DFT results

[r2SCAN+rVV10] bare NiSi(010), in the setting Pnma, whose b is the shortest axis, surface Si atom (bonded to 4 Ni and Si, and to C of the adsorbate; level with the adsorbate-free surface's top heavy atom) beside intact adsorbed acetic acid, coverage 0.89 per nm² (remark: the thin slab distorts; the surface is metastable, as it has a lower form; at best metastable, as a reacted form is lower): minimum Si–Ni bond length = 2.31 Å, Si-Ni bond length (max) = 2.35 Å, d_Si-Si = 2.55 Å, silicon–carbon bond distance to the adsorbate = 1.99 Å